compound	space group	theory	result
RbHg2F8	P-1, no. 2	HSE	magnitude of the largest Hg magnetic moment within atomic spheres 0.18 μB; magnitude of the largest F magnetic moment within atomic spheres 0.10 μB
GaNbS2	P-6m2, no. 187	r²SCAN	free-carrier plasma frequency 2.93 eV; RMS Fermi velocity 4.38 ×10⁵ m/s; resistivity–mean free path product (ρλ) 28.6 ×10⁻¹⁶ Ω m²; smallest principal plasma frequency 2.69 eV; largest intraband plasma frequency 3.04 eV; resistivity–mean free path product along the best axis 27.2 ×10⁻¹⁶ Ω m²
Nb2Ru5GaSi2	P4/mbm, no. 127	r²SCAN	magnitude of CQ(Ga) 11.8 MHz; highest nuclear quadrupole resonance frequency of gallium 5.89 MHz; EFG Vzz (Si) 0.78 ×10²¹ V/m²; ηQ(Si) 0.58
Ta2V3Co	R-3m, no. 166	r²SCAN	distance between the nearest vanadium and cobalt atoms 2.48 Å; nearest-neighbour V–V distance 2.48 Å; distance between the nearest tantalum and vanadium atoms 2.89 Å
NdCdTl	P63/mmc, no. 194	r²SCAN	distance between the nearest cadmium and thallium atoms 2.86 Å; distance between the nearest neodymium and cadmium atoms 3.43 Å
BaCu5Ga7	Imm2, no. 44	r²SCAN	ΔEf -0.15 eV atom⁻¹
BaZnIn2Sn	Imm2, no. 44	r²SCAN	elastic constant C11 62.5 GPa; elastic constant C12 36.8 GPa; elastic constant C13 31.0 GPa; elastic constant C22 63.7 GPa; elastic constant C23 31.4 GPa; elastic constant C33 79.8 GPa
Au2VBr6	C2/c	r2SCAN+U+rVV10	calculated E_gap with SO coupling 0.00 eV